{"formula": "HfPtS2Se2", "sg": "C2/m", "xc": "r²SCAN", "direction-averaged hole mass m_h (harmonic mean) [m_0]": 0.434}